Calculated properties

Task: estimate the ωB97X-D3(BJ) result for the gas-phase ligand exchange Al(CH3CH(CH3)O)(CH3)2 + Si2H6 → AlH(CH3CH(CH3)O)(CH3) + CH3SiH2SiH3.
Answer: r_Al–H (new bond in product 1) 1.59 Å, Mayer bond order between the newly bonded Al and H atoms in the first product 0.96, Hirshfeld partial charge on the Al atom of the first product 0.58 e, d(Si–C) of the new bond in the second product 1.88 Å, Mayer bond order (MBO) of the newly formed Si–C bond in the second product 1.11 and Hirshfeld charge of the reaction-site Si atom in the second product 0.23 e

Task: estimate the PBE0-D3(BJ) result for gaseous AlH2(SiMe3).
Answer: central-atom-to-ligand Al-H distance 1.595 Å, central-atom-to-ligand Al-Si distance 2.469 Å, partial charge on the central Al from IAO population analysis 0.50 e and Bader charge of the central Al atom 2.08 e